At the RPBE on rescaled PBEsol geometries level, the step along [-12-10] (that of faces tilted towards (0001)) on the (10-11) surface of Co (P63/mmc) (unreconstructed, terrace ending in a close pair of planes, one layer high, from the vicinal (10-12) surface with terraces 5.5 Å wide, lowest-energy edge termination in PBEsol, whose least coordinated atom is Co with 7 neighbours) (remark: the same calculation in r2SCAN+rVV10 missed its lab check; depends on the convention for the terraces' area, here their perpendicular projection) shows a ledge formation energy per edge repeat unit of 192 meV and a ledge energy per unit length of 76.4 meV/Å. According to RPBE on rescaled PBEsol geometries, the B step (close-packed, with a triangular microfacet) on the Ti-ended (111) surface of TiN (Fm-3m) (unreconstructed, one layer high, from the vicinal (332) surface with terraces 13.8 Å wide, second lowest-energy edge termination in PBEsol at midway chemical potentials, whose least coordinated atom is Ti with 2 neighbours, with 0.33 fewer N atoms per period than the crystal and its terraces would have) (remark: the same calculation in r2SCAN+rVV10 missed its lab check; the unreconstructed terrace may be unstable against steps) has a formation energy per step period at the center of the chemical potential range bounded by the pure elements of 649 meV, a step energy per unit length at chemical potentials midway between the pure-element limits of 214.3 meV/Å, a titanium-rich step-edge formation energy per repeat (μ_Ti at its pure-element value) of 137 meV and a nitrogen-rich step-edge formation energy per repeat (μ_N at its pure-element value) of 1160 meV.